According to PBEsol, CuNbO<sub>3</sub> (space group R-3c) has a harmonic mean of the directional hole effective masses of 2.069 m_e, a G<sub>Hill</sub> of 43.18 GPa, a Hill Young's modulus E<sub>H</sub> of 121.9 GPa, an elastic tensor component C<sub>11</sub> of 348.7 GPa, an elastic tensor component C<sub>12</sub> of 209.0 GPa and an elastic tensor component C<sub>13</sub> of 174.0 GPa. At the PBEsol level, K<sub>2</sub>NaAlF<sub>6</sub> (space group Fm-3m) (-1% biaxial strain in the (111) plane) shows a calculated VBM–CBM gap of 7.1 eV.